DFT results

DFT-HSE06 gives O interstitial in 1:3:2 (In:Ga:Zn) amorphous In-Ga-Zn oxide (at a site where it rests at charge 0 as a peroxide ion, with O bonded to Ga at 1.88 Å, Zn at 2.05 Å, and O bonded to Zn at 2.13 Å, In at 2.21 Å) (remark: a learned potential made the glass; not checked against measurements, and a related check on crystals missed; a single hole may be bound too weakly; one site in one model; includes a lasting rearrangement of the glass) an effective U of the defect of -0.89 eV. HSE06 on r2SCAN geometries predicts that a Ga atom (with a share of the trapped electrons; neighbours O at 1.86, 1.89 and 1.91 Å; nearest metal Ga at 2.67 Å; 1.63 Å from the defect) at an O vacancy (charge 0; the missing O was bonded to 3 Ga; nearest metals Ga at 1.6 Å, Ga at 1.7 Å, Ga at 2.3 Å, Ga at 2.9 Å and Ga at 3.1 Å) in amorphous In-Ga-O with In:Ga = 1:2 (remark: such values missed their lab check; a learned potential made the glass) has a ⁷¹Ga QCC (C_Q) of -12.0 MHz and a η (EFG) of 0.52. HSE06 on r2SCAN geometries predicts that an O atom (bonded to 2 In and 1 Ga; 2.58 Å from the defect) at interstitial H (charge +1; as a hydroxyl; nearest metals In at 2.6 Å, Ga at 2.6 Å, In at 2.7 Å, In at 2.8 Å and In at 3.5 Å) in amorphous In-Ga-O with In:Ga = 2:1 (remark: such values missed their lab check; a learned potential made the glass) has a nuclear quadrupole coupling constant C_Q of ¹⁷O of 3.83 MHz. DFT-HSE06 predicts that an O vacancy with added 2 H near the interface of orthorhombic Hf0.5Zr0.5O2(100) on amorphous SiO2 (3.0 Å into the orthorhombic Hf0.5Zr0.5O2 from interface 1) (remark: one site in one model; the passivant doesn't stay bonded at the defect; a nearby site is lower; a lower state of another sort isn't counted; its depth differs with its charge; this method missed its lab check) has a defect charge transition energy (+4/+2) above the valence band edge of orthorhombic Hf0.5Zr0.5O2 of 2.85 eV. transition-state theory with Eckart tunneling on PW6B95-D3(BJ)//ωB97X-D3(BJ) predicts that the gas-phase ligand-exchange reaction SiCl2(CH2CH3)2 + Zn(C2H5)2 → SiCl(CH2CH3)3 + Zn(C2H5)Cl (remark: not checked against measurements) has a common logarithm of the high-pressure limiting rate coefficient in cm³ molecule⁻¹ s⁻¹ at 100 °C of -31.0, a common logarithm of the high-pressure limiting rate coefficient in cm³ molecule⁻¹ s⁻¹ at 200 °C of -27.9, a common logarithm of the high-pressure limiting rate coefficient in cm³ molecule⁻¹ s⁻¹ at 300 °C of -25.8 and a common logarithm of the high-pressure limiting rate coefficient in cm³ molecule⁻¹ s⁻¹ at 400 °C of -24.3. r2SCAN on r2SCAN+rVV10 geometries predicts that a surface F atom (bonded to Si, and to Al of the adsorbate; level with the adsorbate-free surface's top heavy atom) beside intact adsorbed AlEt3 on β-Si3N4 (0001) surface holding 6.0 F atoms and 6.0 NH species per nm² (coverage 0.67 per nm²) (remark: at best metastable, as a reacted form is lower) has a net Bader charge of the fluorine atom in the ground state of -0.90 e and a final-state Bader charge of F, including the core-hole charge of -0.10 e. rev-vdW-DF2 predicts that a 5-atom Sn cluster on monolayer WS2 (unreacted with the surface) (remark: the same calculation in r2SCAN+rVV10 missed its lab check) has an energy of the non-flat (heaped or upright) geometry referenced to the flat-lying geometry of -0.77 eV. r2SCAN with half a core hole gives an O atom (neighbours Zn at 1.90 Å (which has 3 O), Zn at 1.92 Å (4 O), Zn at 2.01 Å (4 O), Zn at 2.04 Å (4 O); 2.4 Å from the defect) at an O vacancy (charge +2; the missing O was bonded to 4 Zn; nearest metals Zn at 1.9 Å, Zn at 2.3 Å, Zn at 2.3 Å, Zn at 2.6 Å and Zn at 3.1 Å) in amorphous In-Zn-O with In:Zn = 1:5 (remark: such values missed their lab check; a learned potential made the glass) an O K-edge XAS onset shift vs. the same atom in the defect-free structure of 0.15 eV and an O K-edge NEXAFS centroid shift referenced to the same atom without the defect of 0.15 eV.